| formula | space group | system | measured | functional | remark | result |
|---|---|---|---|---|---|---|
| tetragonal MnTl2GeTe4 | I-42m | - | - | r²SCAN+rVV10 | - | magnetic moment 0.00 μ_B/atom |
| monoclinic SnNaF5 | C2/c | - | - | DFT (r2SCAN) | - | formation energy per atom -2.83 eV atom⁻¹ |
| tetragonal Mg2EuH6 | P4/mmm | - | - | DFT (r2SCAN) | the magnetic order is undecided | magnetic moment 0.78 μ_B/atom |
| Heusler SnNiRh2 | - | - | - | DFT (r2SCAN) | - | ρ_calc 11.00 g cm⁻³; cohesive energy 4.97 eV atom⁻¹ |
| orthorhombic Mn2B | Fddd | (101) surface | - | DFT (r2SCAN) | - | E_vac − EF 4.64 eV |
| orthorhombic perovskite NbSrO3 | - | - | - | DFT (r2SCAN) | - | magnetic moment 0.00 μ_B/atom |
| galena (PbS) | - | - | formation enthalpy = -100 kJ/mol (298 K) | DFT (r2SCAN) | - | formation energy per atom -0.67 eV atom⁻¹ |
| Sc3TiO6 | Ia-3 | (111) surface | - | DFT (r2SCAN) | - | VBM depth below vacuum 2.74 eV |